[HSEsol] Pt2CuAl (P4/mmm): electronic DOS in a window of about ±0.2 eV centered on the Fermi energy = 0.163 states/eV per atom, Fermi-surface average of vF = 6.778 10⁵ m/s
[WC] MgNb2Ir3 (P4/mmm): electronic DOS in a window of about ±0.2 eV centered on the Fermi energy = 0.804 states/eV per atom
[DFT-r2SCAN] SnGe7C2 (I-4m2), ε_biax = +2% in the (100) plane (remark: doubtful): electronic DOS in a window of about ±0.2 eV centered on the Fermi energy = 0.175 states/eV per atom
[DFT-HSE06] D022 NbAl3 (I4/mmm), -1% uniaxial strain along [100]: electronic DOS in a window of about ±0.2 eV centered on the Fermi energy = 0.115 states/eV per atom, elastic strain energy = 1.121 meV per atom, longitudinal stress in uniaxial tension (+) or compression (−) = -2.309 GPa
[MS-B86bl] Zr2VC3 (Immm): electronic DOS in a window of about ±0.2 eV centered on the Fermi energy = 0.355 states/eV per atom
[mBEEF] LuCu4Au (F-43m): electronic DOS in a window of about ±0.2 eV centered on the Fermi energy = 0.538 states/eV per atom
[DFT (LDA)] BaIr2Cd (R-3m): electronic DOS in a window of about ±0.2 eV centered on the Fermi energy = 0.655 states/eV per atom
[DFT-HSE06] Zr2MoMg (P4/mmm): electronic DOS in a window of about ±0.2 eV centered on the Fermi energy = 0.709 states/eV per atom, Fermi-surface average of vF = 3.862 10⁵ m/s
[rev-vdW-DF2] TaTiZnGa (I-4m2), on the lattice of ZrTiZnGa: electronic DOS in a window of about ±0.2 eV centered on the Fermi energy = 0.625 states/eV per atom, Fermi-surface average of vF = 4.014 10⁵ m/s
[DFT-HSE06] HfCu4Al3 (P4/mmm), on the lattice of HfIr4Al3: electronic DOS in a window of about ±0.2 eV centered on the Fermi energy = 0.267 states/eV per atom
[DFT-HSE06] CuAg4In3 (P-6m2) (remark: doubtful): electronic DOS in a window of about ±0.2 eV centered on the Fermi energy = 0.327 states/eV per atom
[DFT (LDA)] MoP2 (C2/m), at 6 GPa: electronic DOS in a window of about ±0.2 eV centered on the Fermi energy = 0.201 states/eV per atom
[DFT-PBEsol] ErAuCu4 (F-43m): electronic DOS in a window of about ±0.2 eV centered on the Fermi energy = 1.389 states/eV per atom, spin polarization near the Fermi level = -56.51 %, maximum site-projected spin moment = 2.595 Bohr magnetons
[DFT-r2SCAN] LaScZn4 (P6/mmm): electronic DOS in a window of about ±0.2 eV centered on the Fermi energy = 0.688 states/eV per atom, direction-averaged ωp = 3.645 eV, Drude ħω_p (ab-plane component) = 3.847 eV, c-axis Drude plasma frequency = 3.204 eV, ρ × λ (directional average) = 16.84 10⁻¹⁶ Ω m², in-plane ρλ product = 16.06 10⁻¹⁶ Ω m²
[DFT (LDA)] ZrCuAl (P6_3/mmc): electronic DOS in a window of about ±0.2 eV centered on the Fermi energy = 0.844 states/eV per atom
[DFT-r2SCAN] BaCuInSn2 (Imm2): electronic DOS in a window of about ±0.2 eV centered on the Fermi energy = 0.277 states/eV per atom, direction-averaged ωp = 3.944 eV, ρ × λ (directional average) = 24.94 10⁻¹⁶ Ω m²
[rSCAN] NbVAu2 (P4/mmm): electronic DOS in a window of about ±0.2 eV centered on the Fermi energy = 1.093 states/eV per atom, Fermi-surface average of vF = 3.565 10⁵ m/s
[DFT-HSE06] Y2TaNbSi2 (P-4m2): electronic DOS in a window of about ±0.2 eV centered on the Fermi energy = 0.859 states/eV per atom
[MS0] PdIn2 (I4/mcm) (remark: doubtful): electronic DOS in a window of about ±0.2 eV centered on the Fermi energy = 0.356 states/eV per atom
[WC] SrFe2C2 (I4/mmm): electronic DOS in a window of about ±0.2 eV centered on the Fermi energy = 0.569 states/eV per atom
[DFT-HSE06] Rh2ZnIn (P4/mmm), lattice fixed to that of Rh2ZnAl: electronic DOS in a window of about ±0.2 eV centered on the Fermi energy = 0.228 states/eV per atom, Fermi-surface average of vF = 8.477 10⁵ m/s
[MS2] CrAg3S4 (P-43m): electronic DOS in a window of about ±0.2 eV centered on the Fermi energy = 0.613 states/eV per atom, spin polarization near the Fermi level = 37.77 %, maximum site-projected spin moment = 1.755 Bohr magnetons
[DFT-PBEsol] SrIrGe3 (I4mm): electronic DOS in a window of about ±0.2 eV centered on the Fermi energy = 0.340 states/eV per atom
[r2SCAN+D3(BJ)-ATM] W5Ta4 (C2/m): electronic DOS in a window of about ±0.2 eV centered on the Fermi energy = 0.565 states/eV per atom